Calculated properties

When CaCu5-type LaCu5 is calculated with DFT (r2SCAN), the E_form is -0.1 eV per atom. Measurements on it find a formation enthalpy of -0.131 eV/atom (298 K).
We ran r2SCAN+rVV10 on WFeSn (F-43m) and found that its E_form is 0.3 eV per atom.
When ZrTiNi2Si2 (Pmn21) is calculated with DFT (PBE), the E_form is -0.9 eV per atom.
When CaCuIn2 (Cmcm) is calculated with DFT (r2SCAN), the E_form is -0.4 eV per atom.
When TlInCl2 (P21/m) is calculated with r2SCAN+rVV10, the E_form is -1.1 eV per atom.
We ran DFT (r2SCAN) on iron thiosilicate (Fe2SiS4) (Fd-3m) and found that its E_form is -0.5 eV per atom.
We ran DFT (r2SCAN) on SrIn4 (C2/m) and found that its E_form is -0.4 eV per atom.
We ran DFT (r2SCAN) on Hg3Te2Cl2 (I213) and found that its E_form is -0.5 eV per atom.
When HgAuF4 (P-1) is calculated with DFT (r2SCAN), the E_form is -1.3 eV per atom.
We ran DFT (r2SCAN) on Na2BiO3 (C2) and found that its E_form is -1.5 eV per atom.
When LiBa2AuP2 (P-6m2) is calculated with r2SCAN+rVV10, the E_form is -1.1 eV per atom.
When Os2HfGe (Fm-3m) is calculated with DFT (r2SCAN), the E_form is -0.3 eV per atom.